Simulation summary

BaY2CuO5 [Pnma], (100) surface, ending in YO2 over BaO; r2SCAN meta-GGA; γ_surf 1.26 J m-2
La5O13Si3 [P63/m, No. 176], (10-10) surface, top layer 2 O, then SiO; r2SCAN meta-GGA; γ_surf 0.66 J m-2
Fe4Ni3O24P6 [P-1, No. 2], (01-1) surface, top layer O (out of NiO2), then NiO (out of NiO2) and PO2; r²SCAN+U; γ_surf 0.84 J m-2
BaMnSe3Sr [Pnma, No. 62], (100) surface, top layer Ba, then Se; r²SCAN+rVV10; γ_surf 0.80 J m-2